Calculated properties

[DFT (PBEsol)] Ca5Pd2 (space group C2/c): volume per atom = 29 Å3/atom
[rVV10] orthorhombic SSeW (space group Pnma), 2D form, 2 layers thick: electron affinity (EA) = 4.0 eV
[DFT (PBEsol)] BaSr3S4 (space group P4/mmm) (remark: doubtful): electron effective mass = 0.42 mₑ
[MACE-MPA-0 (machine-learned potential)] tetragonal Hf₄NbZn₅ (space group P4/mmm): lowest zone-center optical phonon frequency (negative if imaginary) = 52.94 1/cm
[SCAN+rVV10] orthorhombic Bi₃InSe₆ (space group Cmc2₁): harmonic average of the effective mass of holes over crystal directions = 0.465 mₑ
[DFT-LDA] La2Y2PtCu3 (space group Pmm2) (remark: doubtful: it includes the strain energy of another functional's geometry): ΔHf = -0.4 eV per atom
[HSE03] Hf3Zr2S6Te4 (space group P1): D(E) averaged from about 0.4 eV below to about 0.4 eV above EF = 0.167 states/eV per atom
[DFT (PBEsol)] monoclinic Bi₂O₁₀Se₃ (space group C2/c), point defect Ge_Se (4-fold site), site fraction 1/6: net spin magnetization integrated over the cell = 2 Bohr magnetons, maximum spin magnetic moment on a single atom = 0.245 Bohr magnetons